hydroxylated α-cristobalite SiO₂(101) with 4.9 single silanols per nm², reaction O-Si(nPr)(OMe)2* + H2O → O-Si(OH)(OMe)2* + C3H8 (co-reactant's ligand exchange; following O-H* + Si(nPr)(OMe)3 → O-Si(nPr)(OMe)2* + MeOH; the grafted Si is bonded to one O of the surface), 1.63 nm² supercell | r²SCAN+rVV10 | Bader net atomic charge on the reacting Si atom, transition state 3.26 e | Bader net atomic charge on the reacting C atom, transition state -0.62 e | Bader net atomic charge on the reacting O atom, transition state -1.31 e | Bader net atomic charge on the reacting H atom, transition state 0.42 e